Simulation summary

Compound & Space group & Case & Functional & Remark & Result & expt. \\
\hline
monoclinic Zr3TaSe8 & C2/m & two-dimensional (2D) nanosheet, N = 2 layers & r2SCAN+D3(BJ)-ATM & - & density of states N(E) averaged over approximately EF ± 0.2 eV 0.305 states/eV per atom & - \\
LaY2ScO6 & Cm & (010) surface, 7.4 Å film & GGA-PBEsol & - & E_vac − E_CBM 1.39 eV & - \\
rhombohedral La6Ir2PtNi & R3 & neutral iridium vacancy (next to 6 La and 1 Ni), 30-atom supercell, elemental reference states & r2SCAN+rVV10 & - & energy of formation 1.80 eV & - \\
trigonal HgAlSCl & P3m1 & (11-20) slab, 5.4 Å slab & GW (G0W0@r2SCAN) & - & computed energy gap 5.59 eV & - \\
tetragonal Pt2NiZn & P4/mmm & - & r2SCAN+rVV10 & - & density of states N(E) averaged over approximately EF ± 0.4 eV 0.878 states/eV per atom & - \\
Sc2HfP2 & P4/mbm & Te substituting for P, 1 in 16 & GGA-PBEsol & - & substitutional energy 1.63 eV & - \\
monoclinic LiBaBO3 & P2_1/c & lead-for-lithium substitution, 1 out of 4 & GGA-PBEsol & - & computed largest spacing between adjacent energy levels near the Fermi level 2.328 eV; computed energy gap between occupied and unoccupied states 0.592 eV & - \\
orthorhombic Cd4HgS4Te & Imm2 & - & Stillinger-Weber (force field) & - & polycrystalline shear modulus in the Voigt-Reuss-Hill approximation 31.10 GPa; VRH Young's modulus 79.20 GPa; Voigt-Reuss-Hill Poisson ratio ν_VRH 0.274; speed of sound (longitudinal, polycrystalline) 4.194 km/s; aggregate shear-wave velocity VS 2.341 km/s; Debye temperature (elastic) 260.2 K & - \\
WRuCu2Al6 & C2 & Fe substituting for Cu (14-fold site), 1 in 6 & r²SCAN & - & substitutional energy 0.28 eV & - \\
tetragonal CaCo2N2 & I4/mcm & - & PET-OMat-S (machine-learned potential) & - & cell volume per atom 14.3 Å^3/atom & - \\
Mn2CoGe & F-43m & Rh substituting for Ge, 1 in 8 & PET-OMat-S (machine-learned potential) & - & substitutional energy 1.45 eV & - \\
hexagonal LaPt4Ni & P6/mmm & - & r²SCAN & - & bulk modulus 189 GPa & - \\
tetragonal zinc orthotitanate & - & phosphorus-for-zinc substitution (4-fold site), 1 out of 8 & PBEsol+U & doubtful & computed largest spacing between adjacent energy levels near the Fermi level 0.974 eV & undoped Zn2TiO4 (cubic inverse spinel, Fd-3m): optical gap 3.44 eV (direct Tauc plot, phase assigned within multiphase powder, diffuse reflectance Tauc plot) \\
WCr & Imma & (001) surface, 8.5 Å film & LDA & - & density of states N(E) averaged over approximately EF ± 0.2 eV 1.025 states/eV per atom & - \\
monoclinic Y4GeBiTe2 & P2/m & - & GGA-PBEsol & - & formation energy from the elements -1.24 eV per atom & - \\
Zr8N8TeSe3 & Imm2 & - & r²SCAN & - & mass density 6.380 g/cc; mean nearest-neighbor separation 2.315 Å; a 3.670 Å; unit-cell parameter b 26.92 Å; unit cell dimension c 6.357 Å; average distance d_avg from Se to the 12 nearest atoms 3.099 Å & - \\
reidite (ZrSiO4) & I41/a & Fe substituting for Zr, 1 in 8 & TM & doubtful: the moment doesn't fit the electron count, so bands are partly filled on this k-mesh & total spin moment per cell 4.444 Bohr magnetons; highest spin moment of any atom 3.998 Bohr magnetons & - \\
LiPoO2Br & P21/m & (010) surface, 8.2 Å film & HSEsol & - & ionization potential (IP) 7.15 eV & - \\
Nb2FeB2 & P4/mbm & - & OFR2 & - & density of states N(E) averaged over approximately EF ± 0.4 eV 0.454 states/eV per atom; spin polarization around the Fermi energy 34.22 %; highest spin moment of any atom 1.774 Bohr magnetons & - \\
monoclinic Y4AuGaO & P2_1/m & neutral antisite gallium on the yttrium sublattice (next to 1 O), 28-atom supercell & r2SCAN+SOC & - & density of states N(E) averaged over approximately EF ± 0.4 eV 0.442 states/eV per atom & - \\
tetragonal Hf2Nb2CN3 & P4/mmm & neutral antisite niobium on the hafnium sublattice (next to 2 C and 4 N), 32-atom supercell & GAM & - & density of states N(E) averaged over approximately EF ± 0.4 eV 0.407 states/eV per atom & - \\
tetragonal ZrTi4Fe5 & P4/mmm & (110) slab, 4.2 Å slab & r²SCAN & doubtful & computed energy gap 0.00 eV & - \\
trigonal NaCuBrI & P3m1 & - & r²SCAN & - & cell volume per atom 30.9 Å^3/atom & - \\
monoclinic NbPt6Ni2 & C2/m & (001) slab, 11.5 Å slab & HSE & - & computed energy gap 0.00 eV & - \\
tetragonal TaTi5In2 & I4/mmm & - & r²SCAN & - & density of states N(E) averaged over approximately EF ± 0.4 eV 1.181 states/eV per atom; formation energy referenced to the P4/mmm phases of Ti3In and Ta3In -46.30 meV per atom & - \\
tetragonal Ca2Ru2O7 & I4_1/amd & zinc-for-ruthenium substitution, 1 out of 8 & r2SCAN+rVV10 & - & substitutional energy 1.51 eV & - \\
orthorhombic Mn2PtNi9 & Cmmm & neutral nickel vacancy (site 3 of 4), 24-atom supercell, elemental reference states & r²SCAN & - & energy of formation 1.73 eV & - \\
MgZnSn3O8 & Cm & neutral O vacancy (site 3 of 6), 26-atom cell, from the pure elements & GGA-PBEsol & - & energy of formation 3.71 eV & - \\
tetragonal ZrNi2Si2 & I4/mmm & zinc-for-nickel substitution, 1 out of 10 & GGA-PBEsol & - & density of states N(E) averaged over approximately EF ± 0.4 eV 0.508 states/eV per atom & - \\
tetragonal BaSr2CaSb2O & I4mm & - & LDA & - & single-crystal elastic constant C33 56.67 GPa; single-crystal elastic constant C44 19.53 GPa; Γ-point frequency of the computational cell's topmost phonon branch 314.5 cm⁻¹; formation energy referenced to the I4mm phases of BaSr3Sb2O and BaCa3Sb2O 48.00 meV per atom; Voigt-Reuss-Hill Poisson ratio ν_VRH 0.254; speed of sound (longitudinal, polycrystalline) 3.900 km/s & - \\
monoclinic RuIr3Co & C2/m & (100) slab, 9.7 Å slab & LDA & doubtful: it includes the strain energy of another functional's geometry & γ_surf 3.32 J/m^2 & - \\
orthorhombic Sc2PdCuAl4 & Amm2 & titanium-for-scandium substitution (next to 10 Al and 3 Cu), 1 out of 8 & LDA & - & density of states N(E) averaged over approximately EF ± 0.4 eV 0.423 states/eV per atom & - \\